Computed values

Task: estimate the rev-vdW-DF2 result for HBr* → Br* + H* on Br-precovered Mo(110) (3.6 Br atoms/nm²) (1.12 nm² cell) (remark: the saddle is mainly another motion than the bond's breaking).
Answer: length of the breaking Br-H bond in the transition state 1.52 Å, rigid-slab imaginary frequency at the first-order saddle point, given as a positive number 260 cm^-1, net adsorbate charge at the transition state from Bader analysis -0.08 e and zero-point vibrational energy correction to the forward reaction barrier -0.03 eV

Task: estimate the transition-state theory on r²SCAN+rVV10 result for the reaction C4H9S* + H2O → BuSH + OH* at a full inhibitor layer of butanethiol (bound by BuSH → C4H9S* + ½ H2; 5.6 per nm²) on clean TiN (100) facet (1.78 nm² cell, gas at 10 Pa) (remark: this method missed its lab check on layers' densities and losses).
Answer: log10(k_rev/s⁻¹) at 250 °C 11.6, EA (Arrhenius) for volatile product desorption at 250 °C 0.81 eV, lg(A/s⁻¹), desorption of the gaseous product, T = 250 °C 18.7, log10 k_des (k_des in s⁻¹) for the gaseous product at 250 °C 10.9 and log10 of the reaction probability at 250 °C 0.0

Task: estimate the HSE06-D3(BJ)//r²SCAN+rVV10 result for the reaction O-H* + Hf(MeCp)2Me(OMe) → O-Hf(MeCp)2Me* + MeOH (Hf(MeCp)2Me(OMe) = methoxo(methyl)bis(methylcyclopentadienyl)hafnium) at a full inhibitor layer of acetylacetone (enol) (bound by Hacac + OH* → C5H7O2* + H2O; 3.3 per nm²), less one molecule per cell, on amorphous HfO2 with 6.7 OH per nm² (1.19 nm² cell) (remark: not checked against measurements; a surface atom is drawn up, over an unknown barrier; one patch of a glass that a learned potential made).
Answer: overall energy change of reaction from isolated reactants to isolated products 0.49 eV

Task: estimate the HSE06 result for Br on the O site (Br_O) in alpha-alumina (net spin 2 μB at charge +3 and 1 μB at charge +2) (remark: one charge is never the lowest (negative U); the spin is unsure).
Answer: triple donor level (3+/2+) above Ev 0.65 eV and triple donor level (3+/2+) below Ec 7.47 eV

Task: estimate the RPBE ΔSCF on r²SCAN+rVV10 geometries result for a surface Ta atom (bonded to 5 N, and to F of the adsorbate; 0.5 Å below the adsorbate-free surface's top heavy atom; one of 2 alike) beside reacted NF3 (split into N (on Ta) and 3 × F (on Ta)) on uncovered, distorted (100) face of TaN in its cubic phase (coverage 0.65 per nm²) (remark: its lab check passed, but had no case like this; the thin slab distorts; the surface is metastable, as it has a lower form; the slab is probably too thin, so it may be 0.4 eV off; its calibration, in a metal, may not carry over; other products may be lower).
Answer: EB(Ta 4f7/2) (EF = 0, calibrated to one experimental line) 24.12 eV

Q: What does r2SCAN give for SiGe (F-43m) with B on 0.926% of the Si sites (2.2×10²⁰ cm⁻³) (ordered alloy, periodic array of neutral dopants, at the undoped r2SCAN lattice, no spin-orbit coupling) (remark: the same calculation in HSE06 missed its lab check)?
A: The optical mass m_opt of the pristine host in the rigid-band approximation (RBA) at equivalent hole doping is 0.288 m_0 and the bare plasma frequency ωp of the pristine host under rigid-band p-type doping to the same carrier density is 1.02 eV.

Task: estimate the transition-state theory on optB88-vdW//r²SCAN+rVV10 result for the reaction [C5H4N]* + Ru(EtCp)2 → EtCp* + [C5H4N]Ru(EtCp)* (Ru(EtCp)2 = bis(ethylcyclopentadienyl)ruthenium) at a full inhibitor layer of pyridine (bound by pyridine → C5H4N* + ½ H2; 4.7 per nm²), less one molecule per cell, on clean tungsten (110) surface (1.48 nm² cell, gas at 10 Pa) (remark: not checked against measurements; from a constrained structure, not a true saddle; the final products' energy is unknown; with estimated vibrations).
Answer: base-10 logarithm of the per-site net rate in s⁻¹ at 150 °C, assuming no competing reactions -32.2, base-10 logarithm of the per-site net rate in s⁻¹ at 250 °C, assuming no competing reactions -26.4 and base-10 logarithm of the per-site net rate in s⁻¹ at 350 °C, assuming no competing reactions -22.4

Task: estimate the r²SCAN (VASP) result for N_Si at the (4,4) quadruple Shockley stacking fault (4SSF) on (0001) in silicon carbide (SiC) in No. 186 (4H polytype, Zhdanov numbers counted towards the Si face, charge +1).
Answer: QTAIM charge of N in the site adjacent to the fault plane -0.6 e, d_min(N–C) at the site closest to the fault plane 1.682 Å, distance of the N atom from its nominal position when occupying the site nearest the fault plane 0.01 Å, net atomic charge of N from Bader analysis, far from the fault -0.6 e, shortest N–C bond length far from the fault 1.679 Å and off-center displacement of N far from the fault 0.00 Å

Task: estimate the r²SCAN-D4/SMD//B3LYP-D4 result for the aqueous cleavage of the Si-O bond of Si(OSi(OH)3)2(OH)-OSi(OH)3 (a cluster model of SiO2) by F⁻ (3 further explicit waters, etchant at 1 mol/L, associative path) (remark: this method missed its lab check).
Answer: overall free-energy barrier ΔG‡ (25 °C, largest climb from the reactants or any earlier minimum) 61.9 kJ mol⁻¹ and log10 of the pseudo-first-order Eyring rate constant per bond in s⁻¹ at 25 °C and 1 mol/L etchant 2.0

Task: estimate the r²SCAN+rVV10 result for Ca-doped polar orthorhombic HfO2 (Pca2₁) with Ca on 3.12% of cation sites and charge-compensating vacancies on 1.56% of O sites ((111) film at -3% biaxial strain, one quasi-random Hf31CaO63 cell).
Answer: mass per unit volume 10.621 g/cm3 and effective polar-mode frequency 321 cm^-1

Q: What does ωB97M-V/C-PCM//B3LYP-D4 give for the aqueous cleavage of the Si-N bond of Si(OH)3-NH2 (a cluster model of silicon nitride) by NH2OH (by its O) (3 further explicit waters, etchant at 1 mol/L, associative path) (remark: this method missed its lab check; in ωB97M-V/SMD it lies below a neighboring minimum, so is no barrier from that side)?
A: The free energy of the hydrogen-transfer transition state TS2 with respect to the isolated reactants at 25 °C is 32.0 kJ mol⁻¹.

Q: What does transition-state theory on ωB97M-V//r²SCAN+rVV10 give for the reaction O-H* + Hf(NMe2)4 → O-Hf(NMe2)3* + HNMe2 (Hf(NMe2)4 = tetrakis(dimethylamido)hafnium) at a full inhibitor layer of 2,2,6,6-tetramethyl-3,5-heptanedione (enol) (bound by Hthd + OH* → C11H19O2* + H2O; 1.4 per nm²), less one molecule per cell, on amorphous SiO2 film surface with an areal OH density of 4.1/nm² (1.45 nm² cell, gas at 10 Pa) (remark: not checked against measurements; from a constrained structure, not a true saddle; one patch of a glass that a learned potential made; other bonds change too; the slab has a lower form; with estimated vibrations)?
A: The base-10 logarithm of the per-site net rate in s⁻¹ at 150 °C, assuming no competing reactions is 4.1, the base-10 logarithm of the per-site net rate in s⁻¹ at 250 °C, assuming no competing reactions is 3.8 and the base-10 logarithm of the per-site net rate in s⁻¹ at 350 °C, assuming no competing reactions is 2.6.

Task: estimate the ωB97M(2)//PBE0-D3(BJ) result for the gas-phase reaction TaCl4I → TaCl4 + I.
Answer: BDE at 298 K 210.4 kJ mol⁻¹

Task: estimate the B2GP-PLYP-D3(BJ)//ωB97X-D3(BJ) result for the gas-phase dissociative ionization e⁻ + AlMe2(OPh) → AlMe2 + OPh⁺ + 2 e⁻ (remark: not checked against measurements).
Answer: thermochemical onset at 0 K 12.95 eV

Q: What does RPBE give for the Zr vacancy (V_Zr) in rocksalt zirconium nitride (remark: not checked against measurements)?
A: The principal value of the isotropic elastic dipole tensor, P (positive = expansive) is -4.8 eV.

Task: estimate the PBEsol (partly with r²SCAN force constants) + T-matrix and Boltzmann transport result for N on the P site (N_P) in cubic aluminum phosphide (neutral, 1e20 defects/cm³) (remark: the same calculation in r2SCAN missed its lab check).
Answer: lattice thermal conductivity at 300 K with defect scattering from the mass difference only 75.4 W/m·K and LTC at 300 K with the defect modelled solely by changes in interatomic force constants 64.0 W/m·K

Task: estimate the RPBE on rescaled rev-vdW-DF2 geometries result for interstitial Si in the Ta(110) subsurface (1.6 Si atoms/nm², most stable site 2.15 to 4.3 Å deep) (remark: the same calculation in rev-vdW-DF2 missed its lab check on pure metals; metastable, as a structure with a displaced host atom lies over 1 eV lower).
Answer: absorption energy (Si taken from solid Si, negative if exothermic) 2.26 eV and energy relative to adsorbed Si 2.94 eV

Task: estimate the r2SCAN result for cobalt at the (11-24)[1-100] symmetric tilt grain boundary in hcp ruthenium (one solute atom per 0.65 nm²) (remark: not checked against measurements; the host has moments that may be an artifact).
Answer: free surface segregation energy E_seg (bulk Ru substitutional reference, most stable site on either fracture surface, exothermic negative) -0.98 eV

Q: What does optB86b-vdW on r²SCAN geometries give for Ru diffusion via vacancies in vanadium aluminum carbide (V2AlC) in No. 194 (on Al's site, paired with a vacancy of Al) (remark: not checked against measurements)?
A: The solute–vacancy binding energy (positive = attractive) is -0.06 eV.

Task: estimate the r²SCAN-D4//ωB97X-D3(BJ) result for the gas-phase dissociative electron attachment e⁻ + InCl2(Me-amd) → InCl(Me-amd)⁻ + Cl (Me-amd: N,N'-dimethylacetamidinato) (remark: not checked against measurements).
Answer: thermochemical onset at 0 K 1.83 eV

Task: estimate the ωB97M-V//ωB97X-D3(BJ) result for the gas-phase dissociative electron attachment e⁻ + W(CO)(NH3) → W(NH3)⁻ (as loosely held pieces) + CO (remark: not checked against measurements).
Answer: thermochemical onset at 0 K 1.33 eV

Q: What does a collision-limit estimate on r²SCAN-D4//PBE0-D3(BJ) give for the gas-phase reaction Al(nacnac)3 → Al(nacnac)2 + nacnac (nacnac: N,N'-dimethyl-2,4-pentanediiminato) (remark: not checked against measurements; the program warned about an electronic state)?
A: The log10 of an upper bound on the high-pressure rate constant in s⁻¹ at 200 °C is -7.3, the log10 of an upper bound on the high-pressure rate constant in s⁻¹ at 300 °C is -2.0 and the log10 of an upper bound on the high-pressure rate constant in s⁻¹ at 400 °C is 1.8.

Q: What does HSE06 (relaxed in HSE06) give for low-density amorphous InGaZnO4 (5.24 g/cm³) with an O vacancy (168-atom sample no. 4) (remark: a learned potential made the glass; not checked against measurements; the RPA puts such levels lower in energy)?
A: The Ec − E(+2/0), lowest-energy site for each charge state is -0.12 eV.

Q: What does r²SCAN on HSE06 geometries give for Al on Si's site next to interstitial Fe in diamond cubic Si in Fd-3m (charge +1, spin 2, about Cs symmetry, nucleus: Fe with 1 Al at 2.45 Å and 9 Si at 2.47 to 2.90 Å, part of the defect and with the most spin)?
A: The net unpaired spin inside the atomic Voronoi polyhedron is 2.800 electrons.